Simulation summary

Sn3Tl2O7 in P-1, (001) surface plane by r2SCAN meta-GGA => specific surface energy 0.08 J/m2
Ru4AcB4 in P42/n, (100) surface plane by r2SCAN meta-GGA => specific surface energy 2.11 J/m2
Bi2Pt3Se2 in I213, (110) surface plane, another cut by r2SCAN meta-GGA => specific surface energy 0.59 J/m2
LiPd2Bi in Fm-3m, (111) surface by r2SCAN meta-GGA (remark: perhaps lowered by a distortion) => specific surface energy 0.70 J/m2
TcMoZr2 in Fm-3m, (311) surface plane by r2SCAN+rVV10 => specific surface energy 2.26 J/m2
Bi3Ba in Pm-3m, (111) surface plane by r2SCAN+rVV10 => specific surface energy 0.54 J/m2
Mg2PoTe in R-3m, (10-14) surface plane by r2SCAN+rVV10 => specific surface energy 0.37 J/m2
half-Heusler BiCuMg, (110) surface plane by r2SCAN meta-GGA => specific surface energy 0.69 J/m2